DFT results

With r²SCAN+rVV10, we obtain for polar orthorhombic (Pca21) ZrO$_{2}$ with La on 6.25% of the cation sites and compensating vacancies on 1.56% of the O sites (in-plane cell vectors of the polar phase's (001) plane scaled by -3% biaxial strain, own orientation of lowest energy, one special quasi-random Zr$_{30}$La$_{2}$O$_{63}$ cell) a mean net Bader charge of La of 2.13 e, a mean net Bader charge of Zr of 2.68 e and a mean net Bader charge of O of -1.34 e.
With r²SCAN+rVV10, we obtain for antipolar orthorhombic Pbca HfO$_{2}$ with a lanthanum cation fraction of 6.25% and a compensating oxygen-vacancy concentration of 1.56% of O sites (in-plane cell vectors of the polar phase's (001) plane scaled by -2% biaxial strain, own orientation of lowest energy, one special quasi-random Hf$_{30}$La$_{2}$O$_{63}$ cell) a mean net Bader charge of La of 2.13 e, a mean net Bader charge of Hf of 2.72 e and a mean net Bader charge of O of -1.36 e.
Calculations on tetragonal Hf$_{0.5}$Zr$_{0.5}$O$_{2}$ (P42/nmc) whose cation sites are 6.25% La and 6.25% Gd and whose O sites are 3.12% vacant for charge compensation (stress-free, Hf$_{14}$Zr$_{14}$La$_{2}$Gd$_{2}$O$_{62}$ SQS supercell, one configuration) with r²SCAN+rVV10 yield a mean net Bader charge of La of 2.15 e, a mean net Bader charge of Hf of 2.73 e, a mean net Bader charge of Zr of 2.69 e, a mean net Bader charge of Gd of 2.22 e and a mean net Bader charge of O of -1.36 e.
With r²SCAN+rVV10, we obtain for antipolar orthorhombic (Pbca) Hf0.5Zr0.5O2 with La on 12.5% of the cation sites and compensating vacancies on 3.12% of the O sites (clamped to the polar phase's (111) plane at 0% biaxial strain, in its own lowest orientation, one quasi-random Hf14Zr14La4O62 cell) a mean net Bader charge of La of 2.15 e, a mean net Bader charge of Hf of 2.72 e, a mean net Bader charge of Zr of 2.67 e and a mean net Bader charge of O of -1.36 e.